monoclinic HfO2(-111), initially bare, with O replaced by S at 0.8 per nm², recoil ejection of S from the surface, outward normal impulse on an outermost sulfur atom bound to the surface via 3 hafnium neighbors, recoil energy 8.819 eV, one trajectory in a 1.31 nm² simulation cell at 0 K / r2SCAN molecular dynamics / outward z-displacement of S at time 7.54 fs: 0.54 angstrom / outward z-displacement of S at time 15.91 fs: 1.07 angstrom / outward z-displacement of S at time 24.18 fs: 1.51 angstrom / outward z-displacement of S at time 36.7 fs: 2.04 angstrom / outward z-displacement of S at time 52.91 fs: 2.56 angstrom / outward z-displacement of S at time 70.91 fs: 3.06 angstrom